{"compound": "SnPtS3Te", "space_group": "P3m1", "system": "+0.8% uniaxial strain along [11-20]", "method": "r²SCAN+rVV10", "V/N [Å^3/atom]": 23.0}